Calculated properties

formula	case	theory	remark	common logarithm of the reaction probability per surface collision from the gas phase at 300 °C, layer blocking not included
reaction Mo(C6H6)2* → Mo(cyclo[CCHCHCHCHCH])(C6H6)* + H* on Mo(110) precovered with 4.6 NH per nm²	simulation cell of 1.75 nm² in the surface plane	harmonic transition-state theory on optB88-vdW//rev-vdW-DF2	the same calculation in rev-vdW-DF2 missed its lab check on clean surfaces' barriers; any barrier to entering the layer is left out; may be too fast, as any rise to the separated fragments isn't counted	0.0
transfer of one hydrogen atom from CH3CH2OH* to the surface, leaving CH2CH2OH*, on Ru(0001) initially covered with 1.9 EtCp groups/nm²	simulation cell of 1.59 nm² in the surface plane	harmonic transition-state theory on rev-vdW-DF2	this method missed its lab check on clean surfaces' barriers; any barrier to entering the layer is left out	-6.0